[r²SCAN + Boltzmann transport with a constant relaxation time] Ag4Lu (I4/m), r2SCAN structure (remark: this method missed its lab check on Hall coefficients for a constant mean free path; a component's sign depends on the scattering that is assumed): weak-field ordinary Hall coefficient at 295 K with the magnetic field along the a axis = 1.08 ×10⁻¹⁰ m³/C, initial slope dρ_H/dB of the ordinary Hall resistivity at 295 K for B ∥ c (negative if electron-like) = -1.09 ×10⁻¹⁰ m³/C, directionally averaged low-field Hall coefficient R0 at T = 295 K = 0.359 ×10⁻¹⁰ m³/C
[r²SCAN + Boltzmann transport with a constant mean free path] SrAg5 (P6/mmm), r2SCAN structure (remark: this method missed its lab check): weak-field ordinary Hall coefficient at 295 K with the magnetic field along the a axis = -1.26 ×10⁻¹⁰ m³/C, initial slope dρ_H/dB of the ordinary Hall resistivity at 295 K for B ∥ c (negative if electron-like) = -2.87 ×10⁻¹⁰ m³/C, directionally averaged low-field Hall coefficient R0 at T = 295 K = -1.80 ×10⁻¹⁰ m³/C
[r²SCAN + spin-orbit coupling + Boltzmann transport with a constant mean free path] Be12Pd (I4/mmm), r2SCAN structure (remark: the same calculation in r2SCAN missed its lab check; a component's sign depends on the scattering that is assumed): weak-field ordinary Hall coefficient at 295 K with the magnetic field along the a axis = 4.09 ×10⁻¹⁰ m³/C, initial slope dρ_H/dB of the ordinary Hall resistivity at 295 K for B ∥ c (negative if electron-like) = 0.080 ×10⁻¹⁰ m³/C, directionally averaged low-field Hall coefficient R0 at T = 295 K = 2.75 ×10⁻¹⁰ m³/C
[HSE06 + Boltzmann transport with a constant relaxation time] MgZn2-type Ag2K, r2SCAN structure (remark: the same calculation in r2SCAN missed its lab check on Hall coefficients for a constant mean free path): weak-field ordinary Hall coefficient at 295 K with the magnetic field along the a axis = -1.54 ×10⁻¹⁰ m³/C, initial slope dρ_H/dB of the ordinary Hall resistivity at 295 K for B ∥ c (negative if electron-like) = -3.32 ×10⁻¹⁰ m³/C, directionally averaged low-field Hall coefficient R0 at T = 295 K = -2.13 ×10⁻¹⁰ m³/C